DFT results

Crystal & Symmetry & System & Functional & Largest atomic shift in the host crystal [angstrom] \\
\hline
zinc tungstate & P2/c & neutral tungsten self-interstitial, supercell of 24 atoms & PBEsol & 2.514 \\
In$_4$GaAlN$_6$ & P3m1 & neutral gallium self-interstitial, supercell of 36 atoms & PBEsol & 1.258 \\